{"formula": "Fe5Ir", "sg": "P4/mmm", "case": "(110) surface, 7.9 Å film", "xc": "HISS", "electron work function [eV]": 4.82}
{"formula": "tetragonal silver antimonide Ag8Sb", "sg": "I4/mmm, #139", "xc": "DFT (PBEsol)", "density of electronic states g(E) within roughly 0.2 eV on either side of the Fermi level [states/eV per atom]": 0.277, "VRH shear modulus G [GPa]": 26.48, "polycrystalline Young's modulus (Hill) [GPa]": 73.53, "elastic modulus C11 [GPa]": 160.6, "elastic modulus C12 [GPa]": 71.06, "elastic modulus C13 [GPa]": 98.37}
{"formula": "hexagonal titanium germanide Ti5Ge3", "sg": "P63/mcm, #193", "case": "La_{Ti} defect (15-fold site), sublattice concentration 1/20", "xc": "r2SCAN+SOC", "density of electronic states g(E) within roughly 0.4 eV on either side of the Fermi level [states/eV per atom]": 0.722}
{"formula": "cubic intermetallic TaVRuAl", "sg": "F-43m, #216", "case": "(110) surface, 6.6 Å thick", "xc": "v2-sregTM", "electron work function [eV]": 4.68}
{"formula": "monoclinic cesium iridium sulfide Cs4IrS4", "sg": "C2/m, #12", "xc": "HSEsol", "remark": "not the ground state", "largest local magnetic moment (spin contribution) [μB]": 1.427}
{"formula": "tetragonal intermetallic MoPt4", "sg": "I4/mmm, #139", "xc": "DFT (PBEsol)", "cell volume per atom [A^3/atom]": 15.0}
{"formula": "monoclinic Pb4Sn2Te5Se", "sg": "C2/m, #12", "xc": "OFR2", "remark": "doubtful: it includes the strain energy of another functional's geometry", "E_form [eV per atom]": -0.41}
{"formula": "Fe3Ge", "sg": "Pm-3m", "case": "Ga substituting for Ge, 1 in 8", "xc": "r2SCAN meta-GGA", "unit cell dimension a [angstrom]": 3.661, "average distance from the dopant site to its 12 nearest neighbors [angstrom]": 2.587, "relative variation of the volume per atom [%]": -0.439}
{"formula": "trigonal sodium strontium oxide Na2SrO2", "sg": "P-3m1, #164", "xc": "TM", "remark": "doubtful: it includes the strain energy of another functional's geometry", "E_form [eV per atom]": -1.88}
{"formula": "orthorhombic intermetallic BaMgAg", "sg": "Fmmm, #69", "xc": "r2SCAN meta-GGA", "density of electronic states g(E) within roughly 0.4 eV on either side of the Fermi level [states/eV per atom]": 0.720}
{"formula": "tetragonal ordered In0.8Ga0.2N", "sg": "I-4, #82", "case": "C_{N} defect (next to 4 In), sublattice concentration 1/15", "xc": "r2SCAN meta-GGA", "substitutional energy [eV]": 3.28}
{"formula": "rhombohedral intermetallic SrPdNiZn", "sg": "R3m, #160", "case": "(11-20) surface, 4.3 Å thick", "xc": "MACE-MPA-0 (machine-learned potential)", "surface formation energy [J/m²]": 0.91}
{"formula": "orthorhombic intermetallic Ru2CoPtAl4", "sg": "Cmmm, #65", "case": "neutral Ru_{Pt} defect, supercell of 32 atoms", "xc": "DFT-LDA", "density of electronic states g(E) within roughly 0.4 eV on either side of the Fermi level [states/eV per atom]": 0.537, "net spin magnetisation per cell [μB]": 0.000, "largest local magnetic moment (spin contribution) [μB]": 0.001}
{"formula": "Mn5Si3-type Y5Si3", "case": "Pd_{Si} defect, sublattice concentration 1/12", "xc": "DFT (PBEsol)", "density of electronic states g(E) within roughly 0.4 eV on either side of the Fermi level [states/eV per atom]": 0.751}
{"formula": "Sn2Ge2S3Se5", "sg": "Pm", "case": "sheet, 3 layers", "xc": "HSE06+D3", "remark": "doubtful", "CBM depth below vacuum [eV]": 5.57}
{"formula": "cubic intermetallic TiW2Mn", "sg": "F-43m, #216", "case": "(110) surface, 6.5 Å thick", "xc": "DFT (PBEsol)", "net magnetic moment μ [μ_B/atom]": 0.29}